Computed values

Ga₆CoLa [P4/mmm] by PET-OMat-S (machine-learned potential) -> E_form -0.41 eV/atom
GaAgSO [P1], P1 configuration, 55% heteroatomic pairs by GGA-PBEsol (remark: doubtful: a label or description may not fit the structure that was computed) -> cell volume per atom 16.7 Å³ per atom
Fe₄PtZr₅ [P4/mmm], FM spin arrangement by rMS-RPBEl (remark: doubtful) -> cell volume per atom 16.6 Å³ per atom
Mn₂PbCl₆ [P3̄1m], uniaxial ε_[0001] = +2%, ε_⊥ = 0 by GGA-PBEsol -> effective mass of electrons 1.20 m_0
Mn₂HfBa₃O₉ [P3̄m1] by HSE -> calculated lowest direct bandgap 2.794 eV, largest local magnetic moment (spin contribution) 2.937 μ_B
CdPb₃SSe₃ [Imm2], under uniaxial strain of +2% in the [100] direction by GGA-PBEsol -> effective mass of electrons 0.17 m_0
NbAu₃Te₄ [P4̄2m] by GGA-PBEsol -> cell volume per atom 27.0 Å³ per atom
PtZrSi [Pnma] by BEEF-vdW (remark: doubtful: it includes the strain energy of another functional's geometry) -> E_form -1.12 eV/atom